Relaxed structures from a DFT study of S on Al's site at the coherent twin boundary on (111) in Al (Fm-3m)

They can include metastable forms, forms that only their symmetry keeps from distorting, and reference structures, such as a clean host or a free molecule. Many lattices were held, and may come from another functional. Learned potentials proposed many of the starting structures, and made any amorphous part.

A periodic cell with the fault and a point defect at one site (191 Al and 1 S atoms), relaxed in r2SCAN:
192
Lattice="8.4618 -4.8854 0 0 9.7708 0 0 0 36.9409" pbc="T T T"
S 2.804 0.96 2.041
Al 8.445 -3.247 2.253
Al 4.31 -0.892 2.294
Al 7.051 -0.823 2.269
Al 5.649 1.639 2.254
Al 8.437 1.581 2.266
Al 1.422 4.047 2.259
Al 4.21 4.046 2.259
Al 7.043 4.064 2.269
Al 2.816 6.526 2.261
Al 5.654 6.468 2.266
Al 1.319 8.873 2.294
Al 5.651 -1.646 4.586
Al 1.405 0.801 4.619
Al 4.229 0.801 4.617
Al 7.045 0.793 4.583
Al 0.015 3.228 4.562
Al 2.817 3.235 4.558
Al 5.62 3.23 4.563
Al 8.445 3.239 4.587
Al 1.402 5.69 4.573
Al 4.231 5.69 4.573
Al 7.05 5.678 4.583
Al 2.817 8.13 4.584
Al 7.053 -2.456 6.883
Al 2.817 -0.012 6.908
Al 5.637 -0.011 6.881
Al 8.456 -0.015 6.878
Al 1.407 2.437 6.896
Al 4.227 2.437 6.895
Al 7.044 2.43 6.884
Al 2.817 4.865 6.865
Al 5.64 4.871 6.878
Al 8.459 4.874 6.882
Al 1.408 7.315 6.881
Al 4.226 7.315 6.881
Al 8.456 -3.27 9.205
Al 4.231 -0.829 9.21
Al 7.051 -0.83 9.21
Al 2.817 1.62 9.219
Al 5.64 1.615 9.205
Al 8.459 1.613 9.204
Al 1.409 4.063 9.207
Al 4.225 4.063 9.207
Al 7.045 4.055 9.21
Al 2.817 6.501 9.203
Al 5.637 6.498 9.204
Al 1.403 8.941 9.211
Al 7.048 -2.456 11.53
Al 2.817 -0.016 11.527
Al 5.64 -0.013 11.527
Al 8.458 -0.012 11.529
Al 1.403 2.432 11.527
Al 4.231 2.432 11.527
Al 7.048 2.429 11.53
Al 2.817 4.873 11.527
Al 5.637 4.873 11.529
Al 8.455 4.873 11.527
Al 1.406 7.314 11.529
Al 4.227 7.314 11.529
Al 5.639 -1.641 13.827
Al 8.456 -1.638 13.828
Al 1.404 0.803 13.826
Al 4.229 0.803 13.826
Al 7.05 0.802 13.83
Al 2.816 3.247 13.825
Al 5.639 3.247 13.828
Al 8.455 3.245 13.827
Al 1.406 5.689 13.83
Al 4.227 5.689 13.83
Al 7.045 5.688 13.83
Al 2.816 8.128 13.825
Al 8.457 -3.265 16.131
Al 4.226 -0.824 16.13
Al 7.047 -0.824 16.131
Al 2.816 1.619 16.132
Al 5.637 1.62 16.131
Al 8.457 1.619 16.13
Al 1.406 4.062 16.13
Al 4.226 4.062 16.13
Al 7.047 4.062 16.131
Al 2.816 6.502 16.13
Al 5.637 6.505 16.13
Al 1.406 8.947 16.13
Al 7.047 -2.45 18.431
Al 2.816 -0.006 18.433
Al 5.636 -0.007 18.431
Al 8.458 -0.007 18.431
Al 1.407 2.436 18.433
Al 4.225 2.436 18.433
Al 7.047 2.436 18.431
Al 2.816 4.879 18.431
Al 5.636 4.879 18.431
Al 8.457 4.878 18.431
Al 1.406 7.321 18.431
Al 4.226 7.321 18.431
Al 5.636 -1.633 20.732
Al 8.456 -1.633 20.733
Al 1.405 0.811 20.732
Al 4.226 0.812 20.732
Al 7.046 0.81 20.732
Al 2.815 3.252 20.732
Al 5.636 3.252 20.733
Al 8.457 3.253 20.732
Al 1.405 5.695 20.732
Al 4.226 5.695 20.732
Al 7.047 5.695 20.732
Al 2.815 8.138 20.733
Al 8.457 -3.258 23.037
Al 4.226 -0.816 23.036
Al 7.048 -0.816 23.036
Al 2.815 1.628 23.034
Al 5.636 1.628 23.037
Al 8.456 1.627 23.036
Al 1.405 4.07 23.036
Al 4.225 4.07 23.036
Al 7.045 4.07 23.036
Al 2.815 6.512 23.036
Al 5.636 6.513 23.036
Al 1.404 8.955 23.036
Al 7.045 -2.441 25.335
Al 2.815 0.003 25.333
Al 5.637 0.001 25.335
Al 8.456 0.002 25.335
Al 1.405 2.444 25.335
Al 4.225 2.444 25.335
Al 7.047 2.444 25.335
Al 2.815 4.888 25.334
Al 5.636 4.888 25.335
Al 8.455 4.887 25.335
Al 1.404 7.328 25.334
Al 4.227 7.328 25.334
Al 7.044 -4.064 27.652
Al 2.815 -1.625 27.654
Al 5.636 -1.623 27.652
Al 8.456 -1.622 27.652
Al 1.402 0.82 27.655
Al 4.228 0.821 27.655
Al 7.048 0.821 27.652
Al 2.815 3.265 27.653
Al 5.635 3.264 27.652
Al 8.456 3.263 27.652
Al 1.404 5.705 27.653
Al 4.226 5.705 27.653
Al 8.453 -4.877 29.973
Al 4.226 -2.435 29.972
Al 7.047 -2.433 29.971
Al 2.815 0.01 29.972
Al 5.639 0.009 29.974
Al 8.457 0.009 29.971
Al 1.403 2.456 29.973
Al 4.227 2.456 29.973
Al 7.045 2.452 29.971
Al 2.815 4.892 29.976
Al 5.635 4.895 29.971
Al 1.404 7.336 29.972
Al 5.634 -3.246 32.275
Al 8.451 -3.241 32.27
Al 1.401 -0.799 32.265
Al 4.229 -0.799 32.265
Al 7.043 -0.802 32.272
Al 2.815 1.646 32.266
Al 5.641 1.644 32.27
Al 8.458 1.639 32.275
Al 1.403 4.087 32.279
Al 4.227 4.087 32.279
Al 7.049 4.084 32.272
Al 2.815 6.524 32.266
Al 7.046 -4.061 34.586
Al 5.635 -1.613 34.582
Al 8.456 -1.62 34.587
Al 1.4 0.832 34.57
Al 4.231 0.832 34.569
Al 7.046 0.825 34.586
Al 2.816 3.273 34.578
Al 5.636 3.265 34.587
Al 8.457 3.272 34.581
Al 1.406 5.711 34.586
Al 4.225 5.711 34.586
Al 2.816 8.138 34.555
Al 2.816 -0.009 36.788
Al 8.459 -4.873 36.89
Al 4.22 -2.419 36.899
Al 7.028 -2.425 36.89
Al 5.632 0.014 36.892
Al 8.451 0.016 36.889
Al 1.382 2.472 36.875
Al 4.25 2.472 36.875
Al 7.064 2.459 36.889
Al 2.815 4.897 36.903
Al 5.642 4.901 36.889
Al 1.411 7.352 36.898

A periodic cell with the fault and a point defect at one site (191 Al and 1 S atoms), relaxed in r2SCAN:
192
Lattice="8.4618 -4.8854 0 0 9.7708 0 0 0 36.9409" pbc="T T T"
S 7.741 4.825 0.002
Al 8.443 1.681 2.247
Al 5.617 -3.23 2.282
Al 8.458 -3.22 2.298
Al 1.41 -0.794 2.269
Al 4.222 -0.792 2.266
Al 7.036 -0.77 2.27
Al 2.806 1.65 2.261
Al 5.635 1.669 2.254
Al 1.391 4.098 2.275
Al 4.221 4.09 2.275
Al 7.038 4.106 2.323
Al 2.808 6.524 2.268
Al 7.043 -4.045 4.593
Al 2.805 -1.605 4.569
Al 5.63 -1.604 4.577
Al 8.449 -1.604 4.576
Al 1.407 0.838 4.589
Al 4.224 0.839 4.574
Al 7.043 0.846 4.572
Al 2.81 3.278 4.583
Al 5.628 3.276 4.59
Al 8.457 3.279 4.593
Al 1.395 5.723 4.573
Al 4.219 5.724 4.583
Al 8.46 -4.862 6.893
Al 4.226 -2.422 6.882
Al 7.047 -2.415 6.886
Al 2.821 0.02 6.878
Al 5.635 0.023 6.88
Al 8.454 0.025 6.884
Al 1.406 2.468 6.879
Al 4.224 2.464 6.887
Al 7.048 2.461 6.888
Al 2.813 4.906 6.881
Al 5.636 4.909 6.89
Al 1.41 7.348 6.883
Al 5.637 -3.239 9.203
Al 1.413 -0.799 9.202
Al 4.231 -0.797 9.205
Al 7.052 -0.796 9.206
Al 0.001 1.648 9.204
Al 2.818 1.645 9.199
Al 5.638 1.643 9.205
Al 8.46 1.643 9.202
Al 1.41 4.089 9.205
Al 4.228 4.086 9.205
Al 7.049 4.085 9.205
Al 2.821 6.531 9.205
Al 4.233 -2.43 11.525
Al 7.056 -2.43 11.525
Al 0.006 0.012 11.521
Al 2.826 0.013 11.524
Al 5.643 0.012 11.525
Al 1.416 2.455 11.525
Al 4.233 2.453 11.522
Al 7.056 2.452 11.525
Al 0.004 4.897 11.524
Al 2.822 4.897 11.525
Al 5.643 4.897 11.525
Al 1.415 7.339 11.524
Al 7.058 -4.062 13.823
Al 2.827 -1.619 13.821
Al 5.646 -1.618 13.822
Al 1.417 0.823 13.824
Al 4.237 0.823 13.822
Al 7.058 0.822 13.823
Al 0.007 3.267 13.822
Al 2.827 3.266 13.822
Al 5.645 3.265 13.823
Al 1.416 5.708 13.822
Al 4.236 5.71 13.823
Al 0.007 8.151 13.823
Al 5.648 -3.251 16.125
Al 1.419 -0.809 16.127
Al 4.238 -0.808 16.126
Al 7.059 -0.809 16.126
Al 0.008 1.634 16.127
Al 2.829 1.634 16.126
Al 5.649 1.634 16.126
Al 1.418 4.076 16.126
Al 4.238 4.076 16.126
Al 7.059 4.077 16.127
Al 0.007 6.519 16.126
Al 2.828 6.52 16.126
Al 4.239 -2.44 18.427
Al 7.06 -2.441 18.429
Al 0.009 0.002 18.428
Al 2.828 0.002 18.427
Al 5.649 0.002 18.427
Al 1.418 2.444 18.427
Al 4.238 2.444 18.428
Al 7.059 2.445 18.426
Al 0.009 4.887 18.427
Al 2.828 4.887 18.427
Al 5.649 4.887 18.427
Al 1.418 7.331 18.428
Al 7.059 -4.073 20.728
Al 2.829 -1.631 20.729
Al 5.649 -1.63 20.73
Al 1.419 0.813 20.728
Al 4.238 0.812 20.729
Al 7.059 0.812 20.729
Al 0.008 3.256 20.73
Al 2.828 3.254 20.729
Al 5.648 3.255 20.73
Al 1.418 5.698 20.729
Al 4.238 5.698 20.729
Al 0.008 8.14 20.728
Al 4.237 -0.82 23.033
Al 7.058 -0.819 23.032
Al 0.007 1.623 23.032
Al 2.827 1.623 23.034
Al 5.646 1.622 23.033
Al 1.416 4.066 23.033
Al 4.236 4.065 23.032
Al 7.058 4.066 23.032
Al 0.007 6.507 23.034
Al 2.827 6.508 23.033
Al 5.645 6.51 23.033
Al 1.417 8.951 23.032
Al 7.056 -2.449 25.33
Al 2.826 -0.01 25.331
Al 5.643 -0.01 25.331
Al 1.415 2.435 25.331
Al 4.233 2.432 25.33
Al 7.055 2.432 25.331
Al 0.004 4.876 25.332
Al 2.822 4.877 25.331
Al 5.643 4.876 25.33
Al 1.416 7.319 25.33
Al 4.233 7.321 25.333
Al 0.006 9.762 25.334
Al 5.638 -1.641 27.65
Al 7.052 0.798 27.649
Al 2.821 3.241 27.65
Al 1.41 5.683 27.65
Al 8.46 -1.642 27.653
Al 1.413 0.801 27.653
Al 4.231 0.798 27.65
Al 5.637 3.24 27.653
Al 4.227 5.687 27.65
Al 7.049 5.688 27.651
Al 0.001 8.124 27.651
Al 2.818 8.127 27.655
Al 7.045 -2.461 29.969
Al 2.819 -0.019 29.976
Al 5.633 -0.022 29.975
Al 8.452 -0.025 29.97
Al 1.409 2.423 29.972
Al 4.224 2.422 29.973
Al 7.045 2.416 29.968
Al 2.812 4.864 29.974
Al 5.633 4.863 29.965
Al 8.459 4.864 29.961
Al 1.404 7.304 29.975
Al 4.222 7.307 29.968
Al 8.455 -3.278 32.262
Al 4.222 -0.839 32.28
Al 7.041 -0.845 32.281
Al 2.803 1.605 32.288
Al 5.628 1.605 32.277
Al 8.447 1.605 32.278
Al 1.393 4.048 32.281
Al 4.217 4.047 32.271
Al 7.041 4.047 32.258
Al 2.807 6.494 32.27
Al 5.629 6.494 32.271
Al 1.405 8.935 32.264
Al 7.038 5.663 34.543
Al 5.629 -1.667 34.596
Al 8.438 -1.685 34.609
Al 1.398 0.791 34.593
Al 4.217 0.791 34.587
Al 7.034 0.772 34.582
Al 2.801 3.246 34.587
Al 5.614 3.231 34.572
Al 8.454 3.226 34.553
Al 1.386 5.673 34.577
Al 4.214 5.684 34.575
Al 2.799 8.123 34.593
Al 7.033 -2.405 36.936
Al 2.76 0 36.898
Al 5.598 -0.006 36.896
Al 8.426 -0.002 36.896
Al 1.392 2.424 36.903
Al 4.215 2.437 36.897
Al 7.03 2.389 36.856
Al 2.716 4.884 36.896
Al 5.42 4.892 36.891
Al 1.4 7.34 36.893
Al 4.213 7.335 36.896
